First-principles data

| Crystal | System | Method | Remark | Result |
|---|---|---|---|---|
| monoclinic (P21/c) HfO2 with Gd on 6.25% of the cation sites and compensating vacancies on 1.56% of the O sites | clamped to the polar phase's (111) plane at -1% biaxial strain, in its own lowest orientation, one quasi-random Hf30Gd2O63 cell | PBEsol | not checked against measurements; the monoclinic phase is strongly distorted | energy difference from the polar Pca2_1 film, E − E<sub>film</sub>(Pca2_1) 16.2 meV per formula unit |
| a-In–Ga–Zn–O with cation ratio In:Ga:Zn = 1:2:1 | O atom (bonded to 1 In and 2 Ga; 2.17 Å from the defect) at interstitial H (charge -1; as H on metal; nearest metals In at 1.7 Å, Ga at 2.5 Å, Ga at 3.1 Å, Ga at 3.1 Å and In at 3.2 Å) | LAK on r2SCAN geometries | such values missed their lab check; a learned potential made the glass; usually not the lowest form at this charge | ¹⁷O quadrupolar coupling constant C_Q 5.76 MHz |
| Ge | Mg at a substitutional site (MgGe), at the measured lattice, charge -1, spin 1/2, about Cs symmetry, nucleus: Ge with 4 Ge at 2.45 Å, 3.88 Å from the atom with the most spin, mean of 2 alike | DD-PBE0 on HSE06 geometries | not fully relaxed; probably depends on the cell's size; sensitive to the k-mesh; the isotropic part lacks core polarization | a<sub>iso</sub>(⁷³Ge) -1.92 MHz; anisotropic ⁷³Ge hyperfine coupling constant b (A∥ = a + 2b) -1.87 MHz |
| adlayer of iPr-amd on Al/Cu-terminated θ-CuAl2(101) | 1.88 nm² cell, iPr-amd: N,N'-diisopropylacetamidinate | rev-vdW-DF2 | the surface itself rearranges | electron work function at a surface coverage of 2.1 nm⁻² 2.71 eV; mean atoms-in-molecules (Bader) net charge per adsorbate at 2.1 per square nanometre -1.00 e |
| dehydrated amorphous SiO<sub>2</sub> with strained, exposed Si sites and 1.4 free OH/nm² | Zr atom (bonded to 4 N, and to O of the surface) of intact adsorbed Zr(NMe2)4, adsorbate coverage of 0.69 per nm² | r2SCAN ΔSCF on r2SCAN+rVV10 geometries | its lab check passed, but had no case like this; one small patch, and a learned potential made the glass; the surface is metastable, as it has a lower form; its calibration, in a metal, may not carry over; less sure for a transition metal in a compound | Zr 3d5/2 binding energy (referenced to the vacuum level of the adsorbate-free surface, calibrated to one measured line) 187.18 eV |
| reaction Co(iPr-dad)2* → Co(CH3CH(CH3)NCHCNCH(CH3)CH3)(iPr-dad)* + H* on Si-terminated CoSi2(111) precovered with 2.0 N(CH3)2 per nm² | 1.49 nm² cell, iPr-dad: 1,4-diisopropyl-1,4-diazabutadiene | rev-vdW-DF2 | this method missed its lab check on clean surfaces' barriers; the barrier may be too high, as the path starts above the reactants' lowest state; any barrier to entering the layer is left out | saddle-point energy with respect to the gaseous reactant -0.31 eV |
| diamond(100)-(2×1) with one H per dimer atom, HCl coverage 3.0 nm⁻² | A = 1.01 nm² per surface cell | r2SCAN+rVV10 | a rebuilt layer, which a real surface needn't reach | mean Bader charge of added Cl bonded to 1 H -0.36 e; average Cl–H distance for added Cl with 1 bonded H neighbours 1.303 Å |
| a-In–Ga–Zn–O with cation ratio In:Ga:Zn = 1:4:1 | O atom (bonded to 3 Ga and 1 Zn; to 3 Ga without the defect; 3.18 Å from the defect) at an O vacancy holding one H (charge +1; as H on metal; the missing O was bonded to 1 In, 1 Ga and 1 Zn; nearest metals Ga at 1.9 Å, In at 2.1 Å, Zn at 2.2 Å, Ga at 3.5 Å and Zn at 3.6 Å) | r2SCAN | such values missed their lab check; a learned potential made the glass; the sign means little, as η is near 1 | ¹⁷O quadrupolar coupling constant C_Q -2.03 MHz; quadrupole asymmetry parameter η 0.98 |